1. rhombohedral Fe₃Ni₅ [R3̄m]: mBEEF magnetization M 1.48 μB/atom
2. tetragonal La₂Rh₄CuBi₃ [P4̄m2]: HSE06 hybrid DFT (remark: without LO-TO splitting) top zone-centre optical mode 206 cm⁻¹
3. Pt4Au2Se3S3 [P3m1]: LAK N(E) within ~0.4 eV of E_F 0.260 states/eV per atom
4. HfZrCo2Ni2Zn2 [P-4m2]: DFT (PBEsol) cell volume per atom 13.3 A^3/atom
5. monoclinic C₈H₆S₂ [P2₁/c], under uniaxial strain of -1.5% in the [001] direction: HSE06+D3 calculated lowest direct band-gap energy E_dir 3.589 eV, directionally averaged hole effective mass (harmonic mean) 5.530 m_e, E(ε) − E(0) 0.142 meV per atom, uniaxial stress (tension positive) -0.084 GPa
6. Fe3GaCd2 [P4/mmm]: DFT-LDA (remark: doubtful: it relaxed to a cell whose proportions differ from the given one's by over 8%) formation energy per atom 0.20 eV atom⁻¹
7. monoclinic Ag₂CuAu₉ [C2/m], +1.5% isotropic strain within the (100) plane: EAM (force field) cell volume per atom 16.7 A^3/atom
8. monoclinic ordered LiBa₀.₅Sr₀.₂₅Ca₀.₂₅P [C2/m], under uniaxial strain of -1.5% in the [100] direction: r2SCAN meta-GGA directionally averaged hole effective mass (harmonic mean) 0.287 m_e
9. tetragonal ordered Mg₀.₂Cd₀.₈Se [I4̄]: DFT (PBEsol) cell volume per atom 27.8 A^3/atom
10. orthorhombic AgS₂TaO₇ [Cmcm], +1.6% isotropic strain within the (100) plane: rev-vdW-DF2 cell volume per atom 14.0 A^3/atom
11. rhombohedral Bi₂O₃ (bismuth trioxide) [R3m]: r2SCAN+D3(BJ) formation energy per atom -1.18 eV atom⁻¹ [measured: Bi2O3 (monoclinic, P21/c): formation enthalpy = -574 kJ/mol (298 K)]
12. ZnNbVO6 [Cm], +2% uniaxial strain along [100]: PET-OMat-S (machine-learned potential) E(ε) − E(0) 1.627 meV per atom, uniaxial stress (tension positive) 2.099 GPa
13. monoclinic CoCuAl₄ [C2/m]: DFT (PBEsol) formation energy per atom -0.21 eV atom⁻¹
14. cubic Cu₂O (dicopper oxide) [Fm3̄m]: PBEsol+SOC N(E) within ~0.2 eV of E_F 1.276 states/eV per atom, average Fermi velocity 1.048 10⁵ m/s
15. tetragonal MoPd₄ [I4/m], +1% isotropic strain within the (001) plane: DFT (PBEsol) cell volume per atom 14.6 A^3/atom
16. cubic Fe₃In [Fm3̄m]: SevenNet-l3i5 (machine-learned potential) (remark: without LO-TO splitting) top zone-centre optical mode 232 cm⁻¹